At the binary-encounter-Bethe (BEB) theory on Hartree-Fock orbitals with an ωB97M-V threshold level, gaseous GaF2Cl (name: chlorodifluorogallium) (remark: not checked against measurements) shows a kiz (Maxwellian, Te = 2 eV) of 3.9e-17 m³/s, a kiz (Maxwellian, Te = 3 eV) of 5.2e-16 m³/s, a kiz (Maxwellian, Te = 5 eV) of 5e-15 m³/s and a kiz (Maxwellian, Te = 10 eV) of 3.5e-14 m³/s.
According to DD-PBE0 on r2SCAN geometries, an additional Al atom in BPSG containing three B and two P atoms for every 14 Si atoms (charge +1, Fermi level at mid-gap, mean over cells' lowest sites) (remark: not checked against measurements; the glass is a bond-switching model) has an insertion energy relative to an isolated Al atom of -5.96 eV.
According to optB88-vdW//r2SCAN+rVV10, the reaction O-H* + MoOF4 → O-MoOF3* + HF at a full inhibitor layer of aniline (bound by aniline + OH* → C6H6N* + H2O; 4.5 per nm²) on amorphous Al2O3 with 7.2 OH per nm² (1.11 nm² cell) (remark: not checked against measurements; from a constrained structure, not a true saddle; one patch of a glass that a learned potential made; the slab has a lower form; the true top may be higher) has an apparent barrier (transition state vs. separated reactants) of 1.51 eV, an activation energy from the adsorbed state of 2.05 eV and a ΔETS, inhibited minus uninhibited surface, each at its best site of 2.72 eV.
At the r²SCAN level, an O atom (bonded to 2 In, 1 Ga and 1 Zn; 3.56 Å from the defect) at interstitial H (charge -1; as a hydroxyl; nearest metals Ga at 2.3 Å, Zn at 2.5 Å, Ga at 2.6 Å, In at 2.8 Å and In at 2.8 Å) in amorphous In-Ga-Zn oxide (In:Ga:Zn = 3:2:1) (remark: not checked against measurements; a learned potential made the glass; metals trap two of the electrons, and in HSE06 such forms are almost never as stable as charge +1; includes a lasting rearrangement of the glass; without the cell's charged background, about 0.2 eV higher per unit of positive charge; with the core hole its sign may differ) shows an initial-state oxygen 1s core-electron binding energy minus its mean value in the film without defects of 0.21 eV and an O 1s binding energy shift without final-state effects, relative to the same atom in the absence of the defect of -0.05 eV.
At the RPBE level, C at the Σ7 (321)[-111] symmetric tilt grain boundary in fcc Cu (one solute atom per 0.96 nm²) (remark: the same calculation in r2SCAN missed its lab check) shows a min E_seg vs. interstitial solute in bulk Cu (E_seg < 0: segregation favored) of -0.46 eV.
According to rev-vdW-DF2//r2SCAN+rVV10, the reaction MoCp2H2 → MoH(C5H5)2* + H* (MoCp2H2 = bis(cyclopentadienyl)dihydridomolybdenum) at a full inhibitor layer of acetic acid (bound by AcOH → C2H3O* + O* + ½ H2; 3.9 per nm²) on Mo (110), bare (1.54 nm² cell) (remark: not checked against measurements; a higher saddle may lie on the way; a spectator ligand has slipped on or left its metal) has an apparent barrier (transition state vs. separated reactants) of 0.17 eV, an activation energy from the adsorbed state of 0.14 eV and a ΔETS, inhibited minus uninhibited surface, each at its best site of 3.08 eV.
At the r²SCAN level, a Zn atom (bonded to 4 O; 2.57 Å from the defect) at interstitial H (charge +1; as a hydroxyl; nearest metals Ga at 2.3 Å, Zn at 2.6 Å, Zn at 2.8 Å, Ga at 3.3 Å and In at 3.5 Å) in InGaZnO₄ in a low-density amorphous state at 5.24 g/cm³ (remark: not checked against measurements; a learned potential made the glass; without the cell's charged background, about 0.2 eV higher per unit of positive charge; with the core hole its sign may differ) shows an initial-state zinc 1s core-electron binding energy minus its mean value in the film without defects of -0.01 eV and a Zn 1s binding energy shift without final-state effects, relative to the same atom in the absence of the defect of 0.29 eV.
According to PBEsol on HSE06 geometries, Fe at an interstitial site (Feᵢ) in monoclinic HfO₂ (charge 0, spin 1, about C1 symmetry, nucleus: Fe with 3 O at 1.96 to 2.04 Å and 4 Hf at 2.55 to 2.75 Å, part of the defect and with the most spin) has a ∫(ρ↑ − ρ↓) dV over the atom's Voronoi cell of 2.120 electrons.
At the scalar-relativistic r2SCAN level, an isolated pair of neutral Ba and Hf atoms (lowest electronic state found, the interaction energy over the bare nuclei's repulsion) (remark: not checked against measurements) shows a screening function at r = 0.9 Å of 0.00742 and a screening function at r = 1 Å of 0.00528.
At the ωB97M-V/C-PCM//B3LYP-D4 level, the aqueous oxidation of the Si-Si bond of Si(SiH3)(NH2)(OH)-SiH3 (a cluster model of silicon with nitrogen) by H2O2 (3 further explicit waters, etchant at 1 mol/L, multistep oxidation) (remark: this method missed its lab check) shows a free energy of activation ΔG_act (25 °C, max. rise from reactants or any prior minimum) of 68.6 kJ mol⁻¹ and a log10 of the reaction rate per bond in 1/s from the Eyring equation at 25 °C with 1 M etchant of 0.8.
According to HSE06 ΔSCF on r2SCAN+rVV10 geometries, a C atom (in C4H10OSi; bonded to 2 H and 2 C) of the adsorbed product of the step O-H* + O-Si(nPr)(OMe)2* → (O)2Si(nPr)(OMe)* + MeOH (earlier: Si(nPr)(OMe)3 binds at O-H and loses OMe as MeOH) on am-SiO₂ with a surface OH concentration of 4.1 per nm² (coverage 0.69 per nm²) (remark: not checked against measurements; one small patch, and a learned potential made the glass; the surface is metastable, as it has a lower form; the product may have lower forms) has a core-level C 1s binding-energy shift (relative to C bonded to 2 H and 2 C in gaseous Si(nPr)(OMe)3) of 0.28 eV.
At the r2SCAN-D4/SMD//B3LYP-D4 with 12 explicit outer waters level, the substitution equilibrium [Al(H₂O)₆]³⁺ + Br⁻ ⇄ [AlBr(H₂O)₅]²⁺ + H₂O in aqueous medium (remark: the same calculation in ωB97M-V/SMD missed its lab check; the method's mean absolute error on like measurements is 1.9 log units) shows a binding constant expressed as log10 K at 25 °C of -7.8.